Computed values

Formula  Symmetry  Case  Theory  Result  experiment
Nb₃Co₂Si  Fd-3m  spin-unpolarized  r2SCAN  D_calc 8.23 g cm⁻³; cohesive energy per atom 5.89 eV atom⁻¹; DOS at E_F 1.084 per eV per atom  -
La₃Ti₂N₆  I4/mmm  -  r2SCAN  D_calc 6.19 g cm⁻³; decomposition energy (negative if stable) -62 meV per atom; cohesive energy per atom 6.17 eV atom⁻¹; DOS at E_F 0.24 per eV per atom  -
TbAlH₆  R-3m  -  r2SCAN  D_calc 4.72 g cm⁻³; decomposition energy (negative if stable) 29 meV per atom  -
tungsten (W)  -  -  r2SCAN  D_calc 19.22 g cm⁻³; decomposition energy (negative if stable) -3 meV per atom; cohesive energy per atom 7.99 eV atom⁻¹; DOS at E_F 0.37 per eV per atom  density = 19.3 g/cm³ (bcc, wire), cohesive energy = 8.9 eV per atom (0 K)
CsCl-type MgRh  Pm-3m  -  r2SCAN  D_calc 7.17 g cm⁻³; decomposition energy (negative if stable) -42 meV per atom; cohesive energy per atom 4.04 eV atom⁻¹; DOS at E_F 0.45 per eV per atom  -
Cd₂Sb₂AsI  C2/c  -  r²SCAN+rVV10  D_calc 6.06 g cm⁻³; decomposition energy (negative if stable) 10 meV per atom; cohesive energy per atom 2.35 eV atom⁻¹  -
SrAg  Pnma  -  r2SCAN  D_calc 5.14 g cm⁻³; decomposition energy (negative if stable) -34 meV per atom; cohesive energy per atom 2.62 eV atom⁻¹; DOS at E_F 0.57 per eV per atom  SrAg (orthorhombic, Pnma): density = 5.13 g/cm³ (X-ray diffraction)
La₅B₂O₂N₄  C2/m  -  PBEsol  D_calc 6.95 g cm⁻³; decomposition energy (negative if stable) -19 meV per atom; DOS at E_F 0.23 per eV per atom  -
Zr₂TaC₂  R-3m  -  r2SCAN  D_calc 8.83 g cm⁻³; decomposition energy (negative if stable) 88 meV per atom; cohesive energy per atom 7.69 eV atom⁻¹; DOS at E_F 0.28 per eV per atom  -
Ba₅Ga₆O₁₄  P2₁/c  -  r2SCAN  D_calc 5.49 g cm⁻³; decomposition energy (negative if stable) 36 meV per atom; cohesive energy per atom 5.19 eV atom⁻¹  -
WAl₅  P6₃22  -  r2SCAN  D_calc 5.84 g cm⁻³; decomposition energy (negative if stable) -25 meV per atom; cohesive energy per atom 4.50 eV atom⁻¹; DOS at E_F 0.15 per eV per atom  WAl5 (δ, hexagonal MoAl5-type): density = 5.71 g/cm³ (X-ray)
K2VS2F  P-3m1  -  r2SCAN  D_calc 2.92 g cm⁻³; decomposition energy (negative if stable) 34 meV per atom; cohesive energy per atom 4.05 eV atom⁻¹  -
tin(IV) selenide (SnSe₂)  P2₁/c  -  r²SCAN+rVV10  D_calc 4.60 g cm⁻³; decomposition energy (negative if stable) 86 meV per atom; cohesive energy per atom 3.31 eV atom⁻¹  SnSe2 (P-3m1): cohesive energy = 3.03 eV per atom (heats of formation); SnSe2 (trigonal, P-3m1): density = 6.01 g/cm³
YCuAs₂  P4/nmm  -  r2SCAN  D_calc 6.70 g cm⁻³; decomposition energy (negative if stable) -22 meV per atom; cohesive energy per atom 4.37 eV atom⁻¹; DOS at E_F 0.21 per eV per atom  -
Pd₄Zn₃  R-3  -  r2SCAN  D_calc 10.44 g cm⁻³; decomposition energy (negative if stable) 13 meV per atom; cohesive energy per atom 3.50 eV atom⁻¹; DOS at E_F 0.39 per eV per atom  -
RaCaF₄  Cmc2₁  -  r²SCAN+rVV10  D_calc 5.26 g cm⁻³; decomposition energy (negative if stable) 58 meV per atom; cohesive energy per atom 5.36 eV atom⁻¹  -
Ta₂Cr  I4/mmm  -  r²SCAN+rVV10  D_calc 14.57 g cm⁻³; decomposition energy (negative if stable) 58 meV per atom; cohesive energy per atom 6.75 eV atom⁻¹; DOS at E_F 0.86 per eV per atom  -
Li4(OH)3Cl  P21/m  -  r²SCAN+rVV10  D_calc 1.61 g cm⁻³; decomposition energy (negative if stable) -2 meV per atom; cohesive energy per atom 3.88 eV atom⁻¹  -
HoNiSn  Pnma  -  r2SCAN  D_calc 9.54 g cm⁻³; decomposition energy (negative if stable) -48 meV per atom; DOS at E_F 0.52 per eV per atom  -
NiMn₂V₃(AsO₄)₆  R3  -  r²SCAN+U  D_calc 4.02 g cm⁻³; decomposition energy (negative if stable) 55 meV per atom  -
YGa₃  P6₃/mmc  -  r2SCAN  D_calc 6.45 g cm⁻³; decomposition energy (negative if stable) 8 meV per atom; cohesive energy per atom 3.74 eV atom⁻¹; DOS at E_F 0.25 per eV per atom  -
InB₃O₆  Ibam  -  r2SCAN  D_calc 4.37 g cm⁻³; decomposition energy (negative if stable) 91 meV per atom; cohesive energy per atom 6.13 eV atom⁻¹  -
SiTe  P-3m1  -  rev-vdW-DF2  D_calc 4.63 g cm⁻³; decomposition energy (negative if stable) 83 meV per atom; DOS at E_F 0.09 per eV per atom  -
Pr2PdGa7  P-4m2  -  r2SCAN  D_calc 7.46 g cm⁻³; decomposition energy (negative if stable) 36 meV per atom; DOS at E_F 0.34 per eV per atom  -